Calculated properties

| Formula | Symmetry | System | Functional | Average distance between Ti and its 6 nearest neighbours [angstrom] | Average distance between Zr and its 6 nearest neighbours [angstrom] |
|---|---|---|---|---|---|
| zirconium titanium chloride (ZrTiCl<sub>8</sub>) | P2, #3 | (1+1) SL | PBE+D3(BJ) | 2.381 | 2.491 |